Computed values

We ran r²SCAN on Rb$_{3}$Tl$_{2}$InO$_{6}$ (space group C2/m, #12) and found that its ⟨d⟩ from the Rb site to its 6 NNs is 2.848 Å.